At the r2SCAN on HSE06 geometries level, Co_i in monoclinic hafnium(IV) oxide in No. 14 (charge +2, spin 1/2, about Ci symmetry, nucleus: Hf with 7 O at 2.02 to 2.27 Å, 3.29 Å from the atom with the most spin, mean of 2 alike) (remark: hardly checked against measurements for such a metal; the isotropic part lacks core polarization) shows a Hf-177 isotropic HFCC of 3.44 MHz and a ¹⁷⁷Hf anisotropic hyperfine parameter b (A∥ = a + 2b) of 0.25 MHz.